Calculated properties

Task: estimate the r2SCAN result for an In atom (bonded to 6 O; 2.65 Å from the defect) at an O vacancy holding one H (charge +1; as H on metal; the missing O was bonded to 1 In and 2 Ga; nearest metals Ga at 2.1 Å, Ga at 2.4 Å, In at 2.7 Å, Zn at 3.2 Å and Zn at 3.2 Å) in amorphous In-Ga-Zn oxide (In:Ga:Zn = 2:1:2) (remark: not checked against measurements; a learned potential made the glass; without the cell's charged background, about 0.2 eV higher per unit of positive charge; with the core hole its sign may differ).
Answer: In 1s binding energy shift without final-state effects, relative to the In average in the defect-free film 0.04 eV and defect-induced initial-state shift in the In 1s binding energy of the same atom 0.38 eV

Q: What does r2SCAN give for an In atom (bonded to 5 O; 3.59 Å from the defect) at an O vacancy (charge +2; the missing O was bonded to 2 In, 1 Ga and 1 Zn; nearest metals In at 2.3 Å, In at 2.3 Å, Zn at 2.5 Å, Ga at 2.9 Å and Ga at 3.2 Å) in glassy InGaZnO₄ (remark: not checked against measurements; a learned potential made the glass; without the cell's charged background, about 0.2 eV higher per unit of positive charge; with the core hole its sign may differ)?
A: The In 1s binding energy shift without final-state effects, relative to the In average in the defect-free film is 0.17 eV and the defect-induced initial-state shift in the In 1s binding energy of the same atom is 0.07 eV.

Q: What does r2SCAN give for an In atom (bonded to 6 O; 3.92 Å from the defect) at interstitial H (charge -1; as H on metal; nearest metals In at 1.8 Å, In at 2.1 Å, Ga at 2.9 Å, In at 3.6 Å and In at 3.7 Å) in amorphous multicomponent oxide with In, Ga and Zn cations in a mole ratio of 10:1:1 (remark: not checked against measurements; a learned potential made the glass; usually not the lowest form at this charge; without the cell's charged background, about 0.2 eV higher per unit of positive charge; with the core hole its sign may differ)?
A: The In 1s binding energy shift without final-state effects, relative to the In average in the defect-free film is -0.46 eV and the defect-induced initial-state shift in the In 1s binding energy of the same atom is -0.35 eV.

Task: estimate the r2SCAN result for an In atom (bonded to 5 O; 3.36 Å from the defect) at interstitial H (charge +1; as a hydroxyl; nearest metals Zn at 2.3 Å, In at 2.6 Å, In at 2.7 Å, In at 2.9 Å and In at 2.9 Å) in amorphous multicomponent oxide with In, Ga and Zn cations in a mole ratio of 2:1:1 (remark: not checked against measurements; a learned potential made the glass; without the cell's charged background, about 0.2 eV higher per unit of positive charge; with the core hole its sign may differ).
Answer: In 1s binding energy shift without final-state effects, relative to the In average in the defect-free film 0.29 eV and defect-induced initial-state shift in the In 1s binding energy of the same atom -0.01 eV

Task: estimate the r2SCAN result for an In atom (with a share of the trapped electrons; neighbours O at 2.13, 2.13 and 2.49 Å; nearest metal In at 2.95 Å; 2.92 Å from the defect) at interstitial H (charge -1; as a hydroxyl; nearest metals In at 2.7 Å, In at 2.7 Å, In at 2.9 Å, In at 3.0 Å and Ga at 3.0 Å) in amorphous multicomponent oxide with In, Ga and Zn cations in a mole ratio of 3:1:1 (remark: not checked against measurements; a learned potential made the glass; metals trap two of the electrons, and in HSE06 such forms are almost never as stable as charge +1; without the cell's charged background, about 0.2 eV higher per unit of positive charge; with the core hole its sign may differ).
Answer: In 1s binding energy shift without final-state effects, relative to the In average in the defect-free film 0.64 eV and defect-induced initial-state shift in the In 1s binding energy of the same atom 0.63 eV

Task: estimate the r2SCAN result for an In atom (bonded to 5 O; 3.95 Å from the defect) at an O vacancy holding one H (charge +1; as H on metal; the missing O was bonded to 1 In, 2 Ga and 1 Zn; nearest metals Ga at 1.8 Å, In at 2.0 Å, Ga at 2.5 Å, Zn at 2.6 Å and Ga at 3.7 Å) in amorphous multicomponent oxide with In, Ga and Zn cations in a mole ratio of 1:2:1 (remark: not checked against measurements; a learned potential made the glass; without the cell's charged background, about 0.2 eV higher per unit of positive charge; with the core hole its sign may differ).
Answer: In 1s binding energy shift without final-state effects, relative to the In average in the defect-free film 0.08 eV and defect-induced initial-state shift in the In 1s binding energy of the same atom 0.14 eV

Q: What does r2SCAN give for an In atom (bonded to 6 O; to 7 O without the defect; 3.93 Å from the defect) at interstitial H (charge +1; as a hydroxyl; nearest metals Ga at 2.5 Å, Ga at 2.6 Å, Ga at 2.6 Å, In at 2.8 Å and In at 2.9 Å) in a-InGaO (In:Ga = 2:1) (remark: not checked against measurements; a learned potential made the glass; without the cell's charged background, about 0.2 eV higher per unit of positive charge; with the core hole its sign may differ)?
A: The In 1s binding energy shift without final-state effects, relative to the In average in the defect-free film is 0.45 eV and the defect-induced initial-state shift in the In 1s binding energy of the same atom is -0.12 eV.

Q: What does r2SCAN give for an In atom (with a share of the trapped electrons; neighbours O at 2.23, 2.23, 2.24 and 2.38 Å; nearest metal In at 2.81 Å; 4.25 Å from the defect) at interstitial H (charge -1; as a hydroxyl; nearest metals Zn at 2.3 Å, Ga at 2.5 Å, In at 2.7 Å, In at 2.7 Å and In at 2.7 Å) in amorphous multicomponent oxide with In, Ga and Zn cations in a mole ratio of 3:2:1 (remark: not checked against measurements; a learned potential made the glass; it may ionize in a larger cell; metals trap two of the electrons, and in HSE06 such forms are almost never as stable as charge +1; includes a lasting rearrangement of the glass; without the cell's charged background, about 0.2 eV higher per unit of positive charge; with the core hole its sign may differ)?
A: The In 1s binding energy shift without final-state effects, relative to the In average in the defect-free film is 0.49 eV and the defect-induced initial-state shift in the In 1s binding energy of the same atom is 0.20 eV.